Calculated properties

When CsRbSiH6 [F-43m] is calculated with HSE06 (remark: doubtful: it includes the strain energy of another functional's geometry), the Cs2SiH6–Rb2SiH6 mixing energy (Fm-3m endmembers as reference) is 4.098 meV per atom.